{"formula": "Mn5O8", "sg": "C2/m, monoclinic", "xc": "r2SCAN+U", "formation enthalpy [eV per atom]": -1.98}
{"formula": "Na3Cd2PaS6", "sg": "C2/m, monoclinic", "xc": "r2SCAN", "energy offset between the first and second valence bands [eV]": 0.02}
{"formula": "Y2PdAu8", "sg": "Immm, orthorhombic", "xc": "r2SCAN", "free-carrier plasma energy without interband screening [eV]": 4.40, "smallest eigenvalue of the unscreened plasma frequency tensor [eV]": 4.26, "lowest plasmon frequency [eV]": 10.91, "plasmonic figure of merit −ε′/ε″ at 633 nm": 0.01, "total solar absorptance of an opaque surface [%]": 41, "visible transmittance T_vis at a film thickness of 10 nm [%]": 27}
{"formula": "Sr3Pd3Bi4", "sg": "I-43d, cubic", "xc": "r2SCAN+rVV10", "distance between the nearest palladium and bismuth atoms [angstrom]": 2.85, "distance between the nearest strontium and palladium atoms [angstrom]": 3.16}
{"formula": "AsF3", "sg": "Pna21", "xc": "r2SCAN+rVV10", "bulk modulus B [GPa]": 16}
{"formula": "RbCe2CuTe4", "sg": "Cmcm, orthorhombic", "xc": "r2SCAN+rVV10", "formation enthalpy [eV per atom]": -1.39}
{"formula": "C5H8N4O4", "sg": "Cc, monoclinic", "xc": "r2SCAN+rVV10 shifted to the HSE06 gap", "long-wavelength refractive index": 1.65, "electronic dielectric constant": 2.71, "index of refraction at 589 nm": 1.67, "zero-frequency electronic birefringence Δn(0)": 0.219, "double refraction for 589 nm light": 0.234, "Abbe number": 41}
{"formula": "ZrAsSe", "sg": "P4/nmm, tetragonal", "xc": "r2SCAN", "4d-projected local density of states at the Fermi level per eV per zirconium atom": 0.73, "4s-projected local density of states at the Fermi level per eV per arsenic atom": 0.037, "4p-projected local density of states at the Fermi level per eV per arsenic atom": 0.14, "4p-projected local density of states at the Fermi level per eV per selenium atom": 0.094}
{"formula": "La3Rh8Sn", "sg": "R3m", "xc": "r2SCAN", "electron occupation of the 5d subshell per lanthanum atom": 2.3, "centroid of the occupied La 5d PDOS (E_F = 0) [eV]": -2.52, "electron occupation of the 4f subshell per lanthanum atom": 0.2, "centroid of the occupied La 4f PDOS (E_F = 0) [eV]": -1.66, "electron occupation of the 4d subshell per rhodium atom": 8.2, "centroid of the occupied Rh 4d PDOS (E_F = 0) [eV]": -2.21}
{"formula": "Cr2S2IBr", "sg": "Pmm2, orthorhombic", "xc": "r2SCAN+rVV10", "effective mass of holes in the b direction [m0]": 0.56, "c-axis hole effective mass [m0]": 3.2, "effective hole mass parallel to a [m0]": 3.8}
{"formula": "RhCu3", "sg": "Cmmm, orthorhombic", "xc": "r2SCAN", "electron occupation of the 4d subshell per rhodium atom": 8.5, "centroid of the occupied Rh 4d PDOS (E_F = 0) [eV]": -2.56, "electron occupation of the 3d subshell per copper atom": 9.8, "centroid of the occupied Cu 3d PDOS (E_F = 0) [eV]": -2.80}
{"formula": "Ca(BF4)3", "sg": "P63/m, hexagonal", "xc": "r2SCAN", "electron occupation of the 2p subshell per boron atom": 0.8, "centroid of the occupied B 2p PDOS (E_F = 0) [eV]": -4.36, "electron occupation of the 2p subshell per fluorine atom": 5.5, "centroid of the occupied F 2p PDOS (E_F = 0) [eV]": -2.10}
{"formula": "W12SiB6", "sg": "Im-3, cubic", "xc": "r2SCAN", "formation enthalpy [eV per atom]": -0.16}
{"formula": "V6MnAl", "sg": "Pm-3, cubic", "xc": "r2SCAN", "3d-projected local density of states at the Fermi level per eV per vanadium atom": 0.53, "3d-projected local density of states at the Fermi level per eV per manganese atom": 0.33, "3p-projected local density of states at the Fermi level per eV per aluminum atom": 0.064}
{"formula": "HfGeTe3", "sg": "Pnma, orthorhombic", "xc": "r2SCAN+rVV10", "∂E_g/∂p [meV/GPa]": -25.6, "computed dE_g/d ln V [eV]": 0.52, "computed volume deformation potential of the minimum direct band gap [eV]": 0.52, "bulk modulus B [GPa]": 20.3}
{"formula": "Hf4NiCuP2", "sg": "Pm, monoclinic", "xc": "r2SCAN", "formation enthalpy [eV per atom]": -0.95}
{"formula": "LiGeTaO5", "sg": "C2/c", "xc": "r2SCAN", "convex hull distance ΔE_hull [meV/atom]": 8, "E_coh [eV per atom]": 5.97, "D_calc [g cm⁻³]": 5.64, "formation energy per atom including spin-orbit coupling [eV per atom]": -2.513}
{"formula": "Rb2SnF8", "sg": "C2/m, monoclinic", "xc": "r2SCAN", "average QTAIM charge of Rb [e]": 0.93, "average QTAIM charge of Sn [e]": 2.81, "average QTAIM charge of F [e]": -0.58}
{"formula": "ThRu3C", "sg": "Pm-3m, cubic", "xc": "HSE06", "computed band gap E_g [eV]": 0.00}
{"formula": "RbSCN", "sg": "Pnma, orthorhombic", "xc": "r2SCAN+rVV10", "electron occupation of the 4p subshell per rubidium atom": 6.0, "centre of gravity of the occupied Rb 4p states with respect to the top of the valence band [eV]": -9.34, "electron occupation of the 2p subshell per carbon atom": 2.1, "centre of gravity of the occupied C 2p states with respect to the top of the valence band [eV]": -3.62, "electron occupation of the 2p subshell per nitrogen atom": 3.8, "centre of gravity of the occupied N 2p states with respect to the top of the valence band [eV]": -2.82}
{"formula": "ZrZnGaAl", "sg": "Pmmm", "xc": "r2SCAN", "mean ε2 over 800–2500 nm (interband only, no Drude term)": 11}
{"formula": "CaPt2Al2", "sg": "P4/nmm", "xc": "r2SCAN", "imaginary part of the interband dielectric function at 3 eV": 6.6, "imaginary part of the interband dielectric function at 5 eV": 6.4}
{"formula": "NaLi2AsO4", "sg": "Pmn21, orthorhombic", "xc": "HSE06", "computed band gap E_g [eV]": 6.16}
{"formula": "Sr2PtAu3Zn4", "sg": "P-4m2, tetragonal", "xc": "r2SCAN", "electron occupation of the 5d subshell per platinum atom": 9.5, "centroid of the occupied Pt 5d PDOS (E_F = 0) [eV]": -2.89, "electron occupation of the 5d subshell per gold atom": 9.8, "centroid of the occupied Au 5d PDOS (E_F = 0) [eV]": -4.94, "electron occupation of the 3d subshell per zinc atom": 10, "centroid of the occupied Zn 3d PDOS (E_F = 0) [eV]": -7.48}